Simulation summary

Calculations on NbPtS₄ (C2/m, #12) (under 0.5 GPa pressure) with PBE+D3(BJ) yield a unit-cell edge length a of 12.30 angstrom, a b lattice parameter of 3.474 angstrom, a unit-cell edge length c of 5.945 angstrom, a ρ_calc of 6.198 g/cc, an avg. NN distance r_NN of 2.424 angstrom and a shortest center-to-vertex distance in the Nb coordination polyhedron of 2.450 angstrom.